compound  case  theory  remark  trap energy ET − EV for the +3/+1 transition, with respect to the a-In2O3 valence band [eV]  EC − Et (+3/+1, a-In2O3) [eV]  trap energy ET − EV for the +3/+1 transition, with respect to the a-HfO2 valence band [eV]  EC − Et (+3/+1, a-HfO2) [eV]
hafnium on the indium site near the interface of a-HfO2 on a-In2O3  d = 3.0 Å from interface 1 into a-In2O3, local coordination 6 × O  hybrid DFT (HSE06)  one site in one model; the glass itself may hold the carrier; includes a wider rearrangement of the stack; involves a charge at which the stack's own anions bond to each other; not converged with the cell's size  1.07  0.97  1.32  4.24